Computed values

At the PBE+D3(BJ) level, a sheet of CdI2 (two layers, parallel, I over I) shows an a-axis lattice constant of 4.235 Å, an average nearest-neighbor distance of 3.003 Å, a geometric thickness (center to center of the outermost atoms) of 11.10 Å and a spacing d between monolayer centers in the bilayer of 7.612 Å.

According to PBE, NiFeSeTe [P3m1] ((3,3) superlattice) has a magnetic moment of 0.56 Bohr magnetons per atom.

According to PBEsol, Nb₂CO [R-3m] has an E_f of -1.28 eV atom⁻¹.

In experiments on TiO2 (I41/amd), a = 3.784, c = 9.515 Å (anatase) and the density is 3.9 g/cm³ (anatase). At the PBEsol level, anatase titanium(IV) oxide [I4₁/amd] shows an a-axis lattice constant of 3.773 Å, a c-axis lattice parameter of 9.564 Å, a density ρ of 3.896 g/cc, an average nearest-neighbor distance of 1.930 Å and an average distance between Ti and its 6 nearest neighbours of 1.948 Å.

At the rVV10 level, a 2D sheet of Bi₂Te₂S (180°-twisted bilayer, Te-on-S stacking) (remark: doubtful) shows a valence band maximum below the vacuum level of 5.30 eV.

At the LDA level, a 2D sheet of WSeTe (180°-twisted bilayer with Te in the hollow position) shows a calculated direct band gap of 0.976 eV.

At the rev-vdW-DF2 level, SnGeSeTe [Pmc2₁] shows a volume per atom of 28.1 Å^3/atom.

According to PBE+D3(BJ), a 2D sheet of gallium monosulfide (180°-twisted bilayer, S-on-Ga stacking) has an a-axis lattice constant of 3.605 Å, an average nearest-neighbor distance of 2.356 Å, a geometric thickness (center to center of the outermost atoms) of 12.43 Å and a spacing d between monolayer centers in the bilayer of 7.762 Å.